* FeB-type LaSi (#62), (010)-oriented surface, 7.9 Å thin film: DFT (PBEsol) density of states within about 0.2 eV of the Fermi energy 0.780 states/eV per atom
* PdSe₂ (#205), (010)-oriented surface, 6.3 Å thin film: DFT (LDA) (remark: doubtful) density of states within about 0.2 eV of the Fermi energy 0.262 states/eV per atom
* B2 HfRu (#221), (110)-oriented surface, 11.3 Å thin film: DFT (LDA) density of states within about 0.2 eV of the Fermi energy 0.598 states/eV per atom
* Si₃C, (112̄0)-oriented film, thickness of about 8 Å, with substitution of the outermost Si by Ge: revPBE density of states within about 0.2 eV of the Fermi energy 0.260 states/eV per atom
* CoFe, (001) film, about 8 Å thick ({110} on the underlying cubic axes), with Ru for the outermost Fe: DFT (PBE) density of states within about 0.2 eV of the Fermi energy 1.025 states/eV per atom, near-EF spin polarization -34.73 %, largest single-site spin moment (m_max) 2.714 μB
* Ni₂GeSi (#11), (001)-oriented surface, 17.0 Å thin film: DFT (PBEsol) density of states within about 0.2 eV of the Fermi energy 0.349 states/eV per atom
* InAl3As4 (I4/mmm), (100) surface, 10.7 Å film: DFT (PBEsol) density of states within about 0.2 eV of the Fermi energy 0.483 states/eV per atom
* CeTe₃ (#63), ultrathin sheet, 2L: PBE+D3(BJ) (remark: doubtful) density of states within about 0.2 eV of the Fermi energy 1.594 states/eV per atom, near-EF spin polarization 81.77 %
* NiW (#123): WC density of states within about 0.2 eV of the Fermi energy 0.912 states/eV per atom
* ZrTiSi₂ (#11): DFT (PBE) density of states within about 0.2 eV of the Fermi energy 0.294 states/eV per atom
* L10 FeNi (#123), (110)-oriented surface, 8.7 Å thin film: DFT (PBEsol) density of states within about 0.2 eV of the Fermi energy 0.870 states/eV per atom, near-EF spin polarization -60.31 %, largest single-site spin moment (m_max) 2.887 μB
* MnFeTe2 (P-4m2): rev-vdW-DF2 density of states within about 0.2 eV of the Fermi energy 0.515 states/eV per atom, mean Fermi speed 3.764 10⁵ m/s, near-EF spin polarization 26.45 %, largest single-site spin moment (m_max) 2.219 μB
* CuInSe2 (R3m): DFT (PBEsol) density of states within about 0.2 eV of the Fermi energy 0.129 states/eV per atom
* YPbPS (P4/mmm), (110) surface, 11.5 Å film: DFT (PBEsol) (remark: doubtful) density of states within about 0.2 eV of the Fermi energy 0.097 states/eV per atom
* AgAl (P-6m2): DFT (r2SCAN) density of states within about 0.2 eV of the Fermi energy 0.232 states/eV per atom, mean Fermi speed 10.40 10⁵ m/s
* B2 NiAl (Pm-3m), (110) surface, 8.0 Å film: DFT (LDA) (remark: doubtful: the k-mesh, or the interpolation on it, may be too coarse) density of states within about 0.2 eV of the Fermi energy 0.509 states/eV per atom